Calculated properties

Calculations on gaseous VI (name: vanadium monoiodide) with binary-encounter-Bethe (BEB) theory on Hartree-Fock orbitals with an ωB97M-V threshold (remark: not checked against measurements; its ionization threshold is unsure; Hartree-Fock's electronic state may differ from DFT's) yield a total cross section for ionization by electron impact at 50 eV of 9.97 Å², a total cross section for ionization by electron impact at 70 eV of 9.67 Å², a total cross section for ionization by electron impact at 100 eV of 8.84 Å², a total cross section for ionization by electron impact at 200 eV of 6.55 Å², a total cross section for ionization by electron impact at 500 eV of 3.71 Å² and a total cross section for ionization by electron impact at 1000 eV of 2.23 Å².
With HSE06 on r2SCAN geometries, we obtain for an O atom (bonded to 3 In and 1 Zn at 2.00 to 2.22 Å) in a-InGaZnO (In:Ga:Zn = 4:1:1) (defect-free, quenched sample 3) (remark: such values missed their lab check; a learned potential made the glass) a nuclear quadrupole coupling constant C_Q of ¹⁷O of -1.80 MHz.
With r²SCAN, we obtain for an O atom (neighbours In at 2.07 Å (which has 3 O), Zn at 2.09 Å (4 O), In at 2.12 Å (5 O), In at 2.23 Å (6 O); 3.03 Å from the defect) at an O vacancy (charge +1; the missing O was bonded to 2 In and 1 Zn; nearest metals In at 1.5 Å, In at 2.5 Å, Zn at 2.7 Å, Ga at 3.2 Å and In at 3.5 Å) in a-InGaZnO (In:Ga:Zn = 3:1:1) (remark: not checked against measurements; a learned potential made the glass; this form is never the stable one in HSE06) a ¹⁷O isotropic hfcc of -55.8 MHz, a smallest-magnitude principal value of the ¹⁷O hyperfine tensor of -41.3 MHz, a principal ¹⁷O HFCC (middle in magnitude) of -41.6 MHz and a ¹⁷O HFC tensor principal value of greatest magnitude of -84.4 MHz.
With rev-vdW-DF2, we obtain for CNH(ads) → NH(ads) + C(ads) on Mo(111) (remark: this method missed its lab check) a reaction barrier measured from the adsorbed reactant of 0.57 eV.
With transition-state theory on CCSD(T)//PBE0-D3(BJ), we obtain for the gas-phase reaction AlH2(iBu) → AlH + isobutane (remark: not checked against measurements) a log10 of the HPL rate constant k∞ in s⁻¹ at 200 °C of -18.9, a log10 of the HPL rate constant k∞ in s⁻¹ at 300 °C of -13.1 and a log10 of the HPL rate constant k∞ in s⁻¹ at 400 °C of -9.1.
With r²SCAN, we obtain for near-interfacial V_O in an amorphous HfO₂/In₃GaZn₂O₈ bilayer, both layers amorphous (2.9 Å into the amorphous In3GaZn2O8 from interface 1, at a site bonded to 2 Ga + 2 In, Fermi level at the VBM of amorphous In3GaZn2O8, against O2 molecules) (remark: one site in one model; includes a wider rearrangement of the stack; not converged with the cell's size; a lower structure may be missing; not checked against measurements) a formation energy of the defect with charge q = +2 of 0.35 eV.
Calculations on the reaction Al* + 3 F* + 2 NH3(g) → Al vacancy + AlF3(NH3)2(g) at a top Al atom (originally bonded to 5 F) on α-AlF3(01-12) at its fivefold site (1.92 nm² cell) with r2SCAN+rVV10 (remark: not checked against measurements) yield an overall reaction energy per atom removed of 2.85 eV.
With r²SCAN, we obtain for S at the coincidence boundary between Mo (110) and TiN (001) (one solute atom per 0.84 nm², matched at 12:10 surface cells, rotated by 26.2°, TiN strained by -1.9% and -4.1%) (remark: this method missed its lab check; an idealized interface, with no sites tried inside the TiN; the fracture surfaces are metastable) an effect of solute on work of separation, per solute atom, Rice-Wang (positive = cohesion-enhancing, negative = embrittling), TiN-side fracture surface carrying the solute of 0.96 eV and a change in interfacial work of separation ΔW_sep per area, solute on the TiN side after fracture of 0.18 J m⁻².